r2SCAN+rVV10 run on PdGeS2Se (C2/m, No. 12), substitutional Te impurity at the S site (TeS) (2-fold site), 1/12 substitution finished: a-axis lattice constant = 14.35 Å, b-axis lattice constant = 3.540 Å, c = 9.479 Å, average distance from the dopant site to its 2 nearest neighbors = 2.551 Å, relative change in volume per atom = 3.075 %